[DFT-PBE] VPt3SSe7 in P3m1: DOS within ~0.4 eV of E_F = 0.382 states/eV per atom, DOS spin polarization near E_F = 56.07 %, maximum atom-resolved spin moment = 1.498 μ_B